DFT-r2SCAN predicts that Zr2ZnN (space group Cmcm, no. 63) has a permittivity at 633 nm (ε1) of 0.73 and a permittivity at 633 nm (ε2) of 24.

DFT-r2SCAN predicts that Sc2RuAl3 (space group R-3m, no. 166) (remark: metallic, and in good metals electrons carry most of the heat) has a bulk over shear modulus of 1.55, a longitudinal sound speed of 7.17 km/s, a transverse sound speed of 4.22 km/s, a mean sound speed of 4.68 km/s, a Debye temperature of 540 K and a minimum lattice thermal conductivity of 1.3 W/(m K).

r2SCAN+U predicts that PbMnIrO6 (space group P-31c) has a largest spin moment within a sphere of 2.61 μB.

r2SCAN+rVV10 predicts that Fr4TlBr5 (space group I4, no. 79) has a hole mass (along c) of 1.1 m_e.

DFT-r2SCAN gives NH4ZnBP2O8 (space group P-1, no. 2) a mean Bader charge (N) of -1.17 e, a mean Bader charge (H) of 0.51 e, a mean Bader charge (Zn) of 1.41 e, a mean Bader charge (B) of 2.46 e, a mean Bader charge (P) of 3.89 e and a mean Bader charge (O) of -1.56 e.

DFT-r2SCAN predicts that La2Pt6Si (space group P-3m1, no. 164) has a unscreened plasma energy of free electrons of 3.63 eV, a least unscreened plasma energy over polarisations of 3.38 eV, a lowest plasmon of 12.33 eV, a sunlight absorbed by an opaque piece of 45 %, a daylight through a 10 nm film of 20 % and a width of hyperbolic range of 0.00 eV.

DFT-r2SCAN gives Ca2Ni2In (space group C2/c, no. 15) a mean Bader charge (Ca) of 1.31 e, a mean Bader charge (Ni) of -0.98 e and a mean Bader charge (In) of -0.65 e.

DFT-r2SCAN gives SrIr4B4 (space group P42/n) a quadrupole coupling size (B) of 1.41 MHz and a highest NQR line (B) of 0.758 MHz.